First-principles data

Task: estimate the HISS result for S_N at an interfacial N dangling bond with Al2Ga back-bonds in SiO2 on the polar faces of Al0.25Ga0.75N (1.0 Å deep in Al0.25Ga0.75N, interface 2, N-face (000-1) Al0.25Ga0.75N/SiO2) (remark: one site in one model; the same calculation in HSE06 missed its lab check).
Answer: ε(+1/0) − E_VBM, Al0.25Ga0.75N 0.24 eV

Task: estimate the r2SCAN result for the O-decorated V_N near the interface between Si3N4 and the polar Al0.25Ga0.75N surfaces (1.4 Å into amorphous Si3N4 from interface 2 (N face, (000-1), of Al0.25Ga0.75N)) (remark: one site in one model; one charge is only metastable; the same calculation in HSE06 missed its lab check).
Answer: ε(+1/0) − E_VBM, Al0.25Ga0.75N 3.22 eV

Task: estimate the r2SCAN result for Al vacancy close to the Al0.25Ga0.75N(0001)/Al2O3 interface (d = 6.0 Å from interface 1 into Al0.25Ga0.75N, (0001) Ga-face of Al0.25Ga0.75N abutting Al2O3, NN: 4 N) (remark: one site in one model; the same calculation in HSE06 missed its lab check).
Answer: ε(0/-1) − E_VBM, Al0.25Ga0.75N 1.12 eV, ε(-1/-2) − E_VBM, Al0.25Ga0.75N 1.56 eV and ε(-2/-3) − E_VBM, Al0.25Ga0.75N 1.99 eV